DFT results

## 2D heterojunction of monolayer SnSe$_{2}$ and polar α-In$_{2}$Se$_{3}$-structured monolayer In$_{2}$S$_{3}$, 1×1 cell on a 1×1 polar layer, mismatch taken up by the polar layer, as its dipole flips from pointing away from SnSe$_{2}$ to pointing at it
HSE06-D3(BJ) on r2SCAN+rVV10 geometries results
remark: not checked against measurements
change in areal energy density: 0.89 meV Å⁻²
electrostatic potential step change, top minus bottom vacuum: 3.389 V

## α-cristobalite SiO2(101) with 2.4 OSiMe3 and 2.4 OH per nm², C atom (in C2H4O2; bonded to 2 O and C, and to C of the surface) of reacted acetic acid (turned into C3H7O2 (with CH3 from the slab, on Si)), coverage 0.61 per nm²
PBEsol ΔSCF on r2SCAN+rVV10 geometries results
remark: not checked against measurements; one of several forms of this termination; other products may be lower
ΔBE(C 1s) vs. C bonded to 2 O and C in AcOH(g): -2.13 eV

## B at the Mo/SiO$_{2}$ coincidence phase boundary, (110) plane of Mo against the O-terminated (0001) plane of α-quartz SiO$_{2}$, lowest-energy interstitial site, 1 solute per 1.19 nm², 17:6 surface-cell coincidence, twist 4.7°, SiO$_{2}$ strain -0.9% and -4.3%
DFT (r2SCAN) results
remark: not checked against measurements; an idealized interface, with no sites tried inside the SiO2; the partner has distorted
segregation energy relative to an interstitial site in bulk Mo (negative = favorable segregation): -1.91 eV

## amorphous indium gallium zinc oxide with an atomic ratio of In:Ga:Zn = 10:1:1, O atom (bonded to 2 In and 1 Zn; 2.80 Å from the defect) at an O vacancy holding one H (charge +1; as H on metal; the missing O was bonded to 3 In; nearest metals In at 2.1 Å, In at 2.3 Å, In at 2.4 Å, In at 2.9 Å and Zn at 3.2 Å)
HSE06 on r2SCAN geometries results
remark: such values missed their lab check; a learned potential made the glass
¹⁷O quadrupolar coupling constant C_Q: 4.82 MHz

## OH-terminated monoclinic HfO$_{2}$(001) (7.6 bridging OH nm⁻²), band of the bend of OH bonded to two Hf (the highest in wavenumber of 5 such; one mode per cell) at the reacting site after the step O-H* + HfCl4 → O-HfCl3* + HCl, cell area 1.1 nm²
rev-vdW-DF2 results
remark: not checked against measurements; the product may have lower forms
I$_{IR}$ per cell (E ⊥ surface): 0.1 km/mol

## a-HfO$_{2}$ on a-In$_{3}$GaZn$_{2}$O$_{8}$, O atom (bonded to 3 Hf at 2.00 to 2.21 Å; 0.3 Å from the defect's centre; 4.3 Å into the amorphous HfO2 from the interface) at an O vacancy (charge +2; 4.4 Å into the amorphous HfO2 from the interface) in a stack
PBEsol ΔSCF on HSE06 geometries results
remark: atoms' shifts narrowly missed their lab check; one small model of the interface; includes a wider rearrangement of the stack; atoms move off their sites; the defect has rebonded away from its first site; includes this model's interface dipole
O 1s core-electron binding energy shift (ΔCEBE), zeroed at the interior average of the amorphous In$_{3}$GaZn$_{2}$O$_{8}$ film without the defect: 0.30 eV
initial-state part of ΔE$_{B}$(O 1s) w.r.t. the mean E$_{B}$ of interior sites in amorphous In$_{3}$GaZn$_{2}$O$_{8}$ with the defect absent: 0.17 eV
final-state term in ΔE$_{B}$(O 1s), taking the interior mean of the defect-free amorphous In$_{3}$GaZn$_{2}$O$_{8}$ as zero: 0.13 eV

## (0001) surface of titanium carrying 0.8 I per nm² on the terrace, etch step *TiI + *I → TiI2(g) (the Ti is an adatom, and takes I from the terrace), 1.19 nm² surface cell
transition-state theory on rev-vdW-DF2//r2SCAN+rVV10 results
remark: not checked against measurements; its electronic state is in doubt; r2SCAN+rVV10's magnetism here may be an artefact; the products lie above the transition state; the saddle may be that of another motion
log10 k for crossing the barrier at 25 °C (k in s⁻¹): 11.2
log10 k for crossing the barrier at 250 °C (k in s⁻¹): 11.7
log10 k for crossing the barrier at 600 °C (k in s⁻¹): 11.9

## tantalum(III) nitride (P$\bar{6}$m2, No. 187), WC structure, sheared on the (0001) plane in the [1$\bar{1}$00] direction, all other stresses zero
DFT (r2SCAN) results
minimum phonon frequency over q-points commensurate with a small supercell at a shear strain of 14% (excluding acoustic modes at Γ, imaginary given as negative): 3.23 THz